Computed values

compound	symmetry	functional	a [Å]	lattice constant b [Å]	lattice constant c [Å]
CoNi3O4	No. 10	GGA-PBEsol	5.079	2.876	5.102